DFT results

| crystal | case | theory | remark | result |
|---|---|---|---|---|
| bare Ag(111) | ordered monolayer of the thiol C11H22S (R-SH → RS* + ½ H2, R = undec-10-enyl), 3.97 molecules per nm², 2 per cell | r2SCAN+rVV10 on rev-vdW-DF2 geometries | this kind of calculation missed its lab check; without the metal adatoms that real thiolates bind; such changes were mostly too negative | work function shift relative to the uncoated surface -0.37 eV |
| CO adsorbed on hydroxylated MgO(111), with 13.1 bridging OH per nm² | coverage 1.09 per nm², intact | r2SCAN+rVV10 | - | q_ads (Bader, net) -0.01 e; adsorption-induced vacuum level shift 0.04 eV |